Task: estimate the r2SCAN on r2SCAN+rVV10 geometries result for a surface W atom (bonded to 2 O, H and 10 W; 1.2 Å below the adsorbate-free surface's top heavy atom; one of 2 alike) beside the adsorbed product of the step H2 → H* + H* (H2 dissociates at a bond to H) on W(110)-(2×1) with 0.5 ML of O in threefold hollow sites (coverage 0.88 × 10¹⁴ cm⁻²) (remark: the product may have lower forms).
Answer: Bader charge on W in the ground state 0.76 e and W Bader charge (core-hole state, incl. hole charge) 0.20 e